r2SCAN run on zinc blende gallium arsenide, V_As–N_As pair, lowest-energy configuration for each charge state finished: lowest principal value of the force dipole tensor at defect charge q = -1, Fermi level at the top of the valence band (positive when it dilates the crystal) = -29.2 eV, second-largest principal value of the elastic dipole tensor Pij at q = -1 with the Fermi level at the valence band edge (positive sign for expansion) = -27.6 eV, highest principal component of the elastic dipole tensor, P_max (charge state -1, Fermi level at the valence band maximum, positive for expansion of the host) = -13.7 eV
HSE06 on r2SCAN geometries run on indium zinc oxide (amorphous, 1 In per 2 Zn), H atom (of a hydroxyl; nearest O at 0.973 and 2.33 Å; its O has Zn at 1.98 Å (which has 4 O), Zn at 2.12 Å (4 O), In at 2.57 Å (6 O)) at interstitial H (charge -1; as a hydroxyl; nearest metals Zn at 2.5 Å, Zn at 2.5 Å, Zn at 2.7 Å, In at 2.9 Å and Zn at 3.1 Å) (remark: such values missed their lab check, which had only other elements; a learned potential made the glass; it may ionize in a larger cell; metals trap two of the electrons, and in HSE06 such forms are almost never as stable as charge +1; includes a lasting rearrangement of the glass) finished: ²H quadrupole coupling constant C_Q = 0.282 MHz, asymmetry ηQ of the quadrupole coupling tensor = 0.03
r2SCAN-D4/SMD//B3LYP-D4 run on H3PO4-aided aqueous reaction of water with the SiCN model cluster Si(CH3)(NH2)2-NHSiH3 that breaks the Si–N bond, plus 3 explicit H2O, etchant conc. 1 M, proceeding associatively (remark: this method missed its lab check; probably overstates the barrier, as another protonated group would leave first; ωB97M-V's Si-N barriers are far below those from measured etch rates) finished: effective activation Gibbs energy at 25 °C (maximum rise above the lowest preceding minimum, reactants included) = 37.3 kJ mol⁻¹, log10 of the Eyring rate constant per bond (s⁻¹) at 25 °C and 1 M etchant = 6.3
RPBE run on O diffusion along the Σ9 (114)[1-10] symmetric tilt grain boundary in bcc Mo (remark: the same calculation in r2SCAN missed its lab check; the saddle lies below the minimum in this method, so it's no true barrier) finished: activation energy in the easiest direction minus the bulk value = 0.90 eV, activation enthalpy of s·δ·Dgb relative to volume diffusion, lowest-energy direction = -1.40 eV
r2SCAN run on indium zinc oxide (amorphous, 1 In per 1 Zn), O atom (bonded to 1 In and 2 Zn; 1.72 Å from the defect) at interstitial H (charge +1; as a hydroxyl; nearest metals In at 2.5 Å, In at 2.7 Å, In at 2.7 Å, Zn at 2.8 Å and Zn at 2.9 Å) (remark: such values missed their lab check; a learned potential made the glass; includes a lasting rearrangement of the glass) finished: ¹⁷O NMR quadrupolar coupling parameter C_Q = -3.18 MHz, asymmetry ηQ of the quadrupole coupling tensor = 0.88
DD-RSH-CAM run on GeSi3 (space group P-4m2, tetragonal), Pd_i center, chemically ordered alloy (remark: a lower state may be missing; a further charge may be stable; this method missed its lab check) finished: only stable charge state q = 0.00 e
r2SCAN+rVV10 run on non-crystalline HfO2 with 6.7 surface OH groups per square nanometer, tetrakis(ethylmethylamido)hafnium adsorbed, lateral cell area: 1.19 nm² (remark: a lower, reacted state exists; crowded by its periodic images; includes a rearrangement of the surface; one patch of a glass that a learned potential made) finished: supercell dipole moment change due to adsorption, positive when the positive end points to the vacuum = 0.15 e Å, zero-point energy (ZPE) contribution to the adsorption energy = 0.15 eV
LAK on r2SCAN geometries run on Nb-substituted ZnO (P63mc, Zn-site dopant fraction 2.78%, dopant concentration 1.2×10²¹ cm⁻³), periodic array of neutral dopants, at the undoped r2SCAN lattice, site symmetry m, no spin-orbit coupling (remark: not checked against measurements; another form is close in energy, and other methods may prefer it; one dopant per cell can't show mixed charge states) finished: ratio of free-electron concentration to dopant concentration = 1
r2SCAN+rVV10 run on SrTiO3 glass, reaction Ti-O + H2O → Ti-OH + H-O of one molecule with one Ti-O bond, at one 1.96 Å bond picked for a low product, with the attacked Ti bonded to 5 O, and the leaving O to 2 Ti and 1 Sr at angles of 103° and 121° to the bond, in the product (remark: a learned potential made the glass; other bonds change too; the attacked bond doesn't fully break) finished: separation between the Ti under attack and the departing O = 2.13 Å, distance between the attacked Ti and the O of the molecule = 2.31 Å, distance of the transferred hydrogen atom from the molecule's oxygen atom = 3.27 Å, internuclear distance r from the migrating H to the leaving-group O = 1.00 Å
ωB97M-V//PBE0-D3(BJ) run on the gas-phase reaction Sn(iPr-amd)2 → Sn(iPr-amd) + iPr-amd, iPr-amd: N,N'-diisopropylacetamidinato (remark: not checked against measurements) finished: bond dissociation enthalpy at 298 K = 307.1 kJ mol⁻¹, Gibbs free energy of reaction at 298 K and 1 bar = 234 kJ mol⁻¹, Gibbs free energy of reaction at 500 K and 1 bar = 183 kJ mol⁻¹, Gibbs free energy of reaction at 700 K and 1 bar = 133 kJ mol⁻¹
r2SCAN run on Ag solute atom in the Σ9 (221)/[1-10] symmetric tilt GB of face-centred cubic Cu, Γ = 1/0.77 atoms/nm² (remark: only its sign was checked against measurements) finished: solute-induced change in the work of separation per solute atom in the Rice-Wang model, lowest-energy site on either fracture surface (negative = embrittling) = -0.52 eV, Δ(2γ_int), solute at its most stable site on either fracture surface = -0.11 J m⁻²
scalar-relativistic ωB97M-V run on an isolated pair of neutral Pd and Lu atoms, lowest electronic state found, head-on collision, by centre-of-mass energy (remark: not checked against measurements) finished: r_min(E = 1000 eV) = 0.714 Å, r_min(E = 3000 eV) = 0.527 Å
one-shot HSE06 on r2SCAN+rVV10 orbitals and geometries run on a free-standing (101) film of 8 cation layers cut from polar orthorhombic (Pca21) Hf0.5Zr0.5O2, polar axis c, Hf and Zr in alternate planes, at -1.5% biaxial strain, with 1 × (OH⁻ added on the positive face and H⁺ added on the negative face) per 36 Å² cell (remark: not checked against measurements; rough, as the bare film leaves this phase) finished: adsorption energy ΔE_ads of H2O on the bare slab, normalized per pair of surface charges added (negative if stabilizing) = -2.829 eV
transition-state theory on rev-vdW-DF2//r2SCAN+rVV10 run on Ru(0001) surface covered by disordered RuO2 with 3.8 OH/nm² (Ru native-oxide model), reaction O-H* + Ru(tmm)(CO)3 → O-Ru(CO)3(tmm·H)* (Ru(tmm)(CO)3 = tricarbonyl(trimethylenemethane)ruthenium), at a gas pressure of 10 Pa, in a 1.57 nm² simulation cell (remark: this method missed its lab check on sticking probabilities; a lower path may exist; includes a change of the surface's moments; its electronic state is in doubt; one patch of a glass that a learned potential made; the adsorbed molecule has a nearly broken bond; the product can fall back, so it assumes a further step that takes 1 s) finished: log10(r_net / s⁻¹) per site at 150 °C, competing reactions neglected = -3.0, log10(r_net / s⁻¹) per site at 250 °C, competing reactions neglected = -4.9, log10(r_net / s⁻¹) per site at 350 °C, competing reactions neglected = -6.3, log10(r_net / s⁻¹) per site at 450 °C, competing reactions neglected = -7.4
r2SCAN+rVV10 run on GaMe3 adsorbed on Si0.5Ge0.5(100), with OH on each dimer's Si and H on its Ge, on alternate sides of the row, molecularly adsorbed at 0.82 per nm² (remark: not checked against measurements; one random arrangement of the alloy) finished: Ead (negative values indicate attraction to the surface) = -1.02 eV
r2SCAN on r2SCAN+rVV10 geometries run on amorphous Ta2O5, reaction Ta-O + H2 → Ta-H + H-O of one molecule with one Ta-O bond, at one 2.02 Å bond picked as typical, with the attacked Ta bonded to 6 O, and the leaving O to 2 Ta at an angle of 167° to the bond (remark: the same calculation in r2SCAN+rVV10 missed its lab check on reaction energies; a learned potential made the glass; other bonds change too; the search is unsure in glasses with a metal; reducing the cations instead may be far more favourable; the attacked bond doesn't fully break) finished: ΔrE relative to the infinitely separated molecule and glass, negative if exoergic = 1.35 eV
r2SCAN run on zinc blende gallium phosphide, B_P center, q = -2 finished: direction-independent on-site spring constant k of boron = 15.0 eV/Å²
optB86b-vdW run on a parallel bilayer of MoSe2 sliding from AbA BcB to AbA CaC stacking, at +4% biaxial strain, sites lettered from the bottom, anions in capitals (remark: the same calculation in r2SCAN+rVV10 missed its lab check; sensitive to the choice of valence shells) finished: domain wall (DW) width (shear type, Frenkel-Kontorova estimate) = 3.19 nm
HSE06 run on polar orthorhombic (Pca21) ZrO2 with Sr on 3.12% of the cation sites and compensating vacancies on 1.56% of the O sites, zero external stress, one Zr31SrO63 SQS supercell, one domain, index 1 for the long axis and 3 for the polar axis, pointing along P relative to fluorite (remark: not checked against measurements) finished: piezoelectric strain coefficient d33 = -1.4 pm/V, piezoelectric strain coefficient d31 = -3.9 pm/V, piezoelectric strain coefficient d32 = -3.1 pm/V, piezoelectric strain coefficient d15 = -4.4 pm/V, piezoelectric strain coefficient d24 = 6.6 pm/V, substrate-clamped piezoelectric response d33,f along c = -3.45 pm/V
HISS run on wurtzite gallium nitride (space group P63mc, hexagonal), W_i center, μ_tot(q = +6) = 0 μB, μ_tot(q = +5) = 1 μB, q = +5 in a metastable atomic configuration (remark: the same atoms are lower as another defect; an unsure charge correction; this method missed its lab check) finished: E(6+/5+) - E_VBM = 0.58 eV, E_CBM - E(6+/5+) = 3.48 eV
transition-state theory on rev-vdW-DF2//r2SCAN+rVV10 run on TiN(111) capped by 1 ML O in the next-layer N positions, with one in three O bearing H, bis(ethylcyclopentadienyl)ruthenium adsorbed on a full inhibitor layer of trimethoxy(propyl)silane (bound by Si(nPr)(OMe)3 + H* → SiC5H13O2* + CH4O; 1.8 per nm²), lateral cell area: 1.62 nm² (remark: not checked against measurements; with estimated vibrations) finished: Arrhenius desorption activation energy of the intact molecule at 250 °C = 0.58 eV, decadic logarithm of the molecular desorption rate constant in s⁻¹ at 150 °C = 11.3, decadic logarithm of the molecular desorption rate constant in s⁻¹ at 250 °C = 12.7
r2SCAN run on Si substituting for Mo at the coincidence interface of tetragonal MoSi2(110) with Si-terminated 3C-SiC(111), substituting for Mo 1.2 Å from the interface plane, one antisite atom per 0.71 nm², matched at 4:9 surface cells, rotated by 0.1°, SiC strained by -2% and -2.3% (remark: not checked against measurements; an idealized interface, with no sites tried inside the SiC) finished: E_seg relative to a substitutional site in bulk MoSi2 (negative if bound) = -3.18 eV
binary-encounter-Bethe (BEB) theory on Hartree-Fock orbitals with an ωB97M-V threshold run on gaseous Nb(NtBu)Br, name: bromo(tert-butylimido)niobium (remark: not checked against measurements; Hartree-Fock's electronic state may differ from DFT's) finished: peak electron-impact total ionization cross section (TICS) = 21.5 Å², peak position of the electron-impact ionization cross section = 70 eV
LAK on r2SCAN geometries run on a-InGaZnO4 at a low density of 5.24 g/cm³, O atom (bonded to 3 In; 3.63 Å from the defect) at interstitial H (charge -1; as a hydroxyl; nearest metals In at 2.4 Å, In at 2.5 Å, Zn at 2.6 Å, Zn at 2.8 Å and Ga at 3.1 Å) (remark: such values missed their lab check; a learned potential made the glass; metals trap two of the electrons, and in HSE06 such forms are almost never as stable as charge +1; includes a lasting rearrangement of the glass) finished: ¹⁷O NMR quadrupolar coupling parameter C_Q = 4.25 MHz
LC-ωPBE-D3(BJ)/SMD//B3LYP-D4 with no outer waters run on reaction of aqueous [Pb(H2O)6]2+ with Cl- to form [PbCl(H2O)3]+ and 3 H2O (remark: the same calculation in ωB97M-V/SMD missed its lab check; the method's mean absolute error on like measurements is 8.8 log units) finished: decadic logarithm of the complexation constant at 25 °C = 11.7
RPBE//rev-vdW-DF2 run on reaction Ni(Me-amd)* → Ni(CH3NC(CH2)NCH3)* + H* on Si-terminated NiSi2(111), Me-amd: N,N'-dimethylacetamidinate (remark: this method puts whole depositions too far uphill) finished: ΔE_rxn (species adsorbed separately) = 1.25 eV
ωB97M-V//ωB97X-D3(BJ) run on gaseous SiFBr, name: bromofluorosilylene finished: cation relaxation energy (E_relaxed − E_neutral geometry) = -0.35 eV, anion relaxation energy (E_relaxed − E_neutral geometry) = -0.23 eV
r2SCAN on r2SCAN+rVV10 geometries run on hydroxylated α-cristobalite SiO2(101) (single silanols, 4.9 OH/nm²), surface O atom (bonded to H and Si, and to Al of the adsorbate; 0.1 Å below the adsorbate-free surface's top heavy atom) beside the adsorbed product of the step O-AlMe(OiPr)* + H → O-Al(OiPr)(CH2)* + H2 (earlier: AlMe2(OiPr) monomer binds at O-H and loses Me as CH4), adsorbate coverage of 0.61 per nm² (remark: the product may have lower forms) finished: Bader atomic charge q(O) in the electronic ground state = -1.52 e, final-state partial charge on O from Bader analysis, including the charge of the core hole = -0.93 e
ωB97M-V/SMD//B3LYP-D4 run on the first transition state in the aqueous cleavage of the Si-O bond of Si(OSi(OH)3)2(OH)-OSi(OH)3 (a cluster model of SiO2) by HF with H3O⁺, 3 further explicit waters, etchant at 1 mol/L, its parts already together, associative path; at this point: Si-F forms and H transfer finished: Wiberg index of the scissile Si–O bond to the leaving group = 0.68, intrinsic atomic orbital (IAO) charge on the Si center = 1.93 e, IAO charge on the leaving O = -1.01 e, WBI(Si–F, forming) = 0.25
r2SCAN+rVV10 run on organosilicate glass (SiCOH) with CH3/Si = 1/3 (Si30C10O55H30 model), reaction Si-CH3 + HF → Si-F + CH4 of one molecule with one Si-CH3 bond, initial state with the molecule next to the bond, one site chosen for a low-lying TS, bond length 1.83 Å, attacked Si neighbors: 3 O + 1 C, leaving C neighbors: 3 H + 1 Si, angles to the bond: 109°, 111°, 113° (remark: the glass is a bond-switching model) finished: atoms-in-molecules (AIM) charge on the Si undergoing attack = 3.15 e, q_Bader(leaving C) = -0.81 e, Bader charge on the F atom of the molecule = -0.80 e, Bader effective charge of the H atom that undergoes transfer = 0.75 e
PBEsol on r2SCAN geometries run on divanadium nitride (V2N) (space group P-31m, trigonal), ruthenium diffusion by exchange with a vacancy, on the V sublattice, in a pair with one V vacancy (remark: the same calculation in r2SCAN missed its lab check; a lower path may be missing) finished: extrinsic diffusion activation energy (fixed vacancy concentration) = 2.38 eV
HSE06 run on an N vacancy near the interface of Al2O3 on GaN(0001), 4.1 Å into the GaN from interface 1, the Ga face, (0001), of GaN against Al2O3, at a site bonded to 4 Ga (remark: one site in one model) finished: total spin magnetization in charge state +3 = 0.00 μ_B, closest Ga–Ga distance across the vacancy at charge +3 = 3.92 Å